DFT results

Within PBEsol, Si: the Si(001) surface with 1 Ge and 3 H added, structure 62e422 is found to have an energy from the start of 0.07 eV.

HfO2: monoclinic HfO2 with 1 Ag, 2 N and 1 H added, and 3 O removed, structure fecc79 was studied in PBEsol, where its energy from the start equals -0.37 eV.

SiO2: α-quartz with 2 C, 1 O and 2 H added, structure 61fada was studied in DFT-r2SCAN, where its energy from the start equals -9.27 eV.

Within PBEsol, GaN: the GaN(10−10) surface with 2 N and 4 H added, structure 37fbbc is found to have an energy from the start of -6.49 eV.

Within DFT-r2SCAN, C: diamond with 1 S, 2 Si and 1 H added, and 3 C removed, in charge state −1, structure d32ae6 is found to have an energy from the start of -1.31 eV.